Crystal & Symmetry & observed & Method & Cell length a [Å] & Cell length b [Å] & Lattice constant c [Å] & ρ [g/cm3] & Mean nearest-neighbour distance [Å] \\
\hline
ScSi & Pnma & ScSi (CrB type, Cmcm): density 3.36 g/cm³ & r2SCAN & 7.389 & 3.663 & 5.338 & 3.359 & 2.590 \\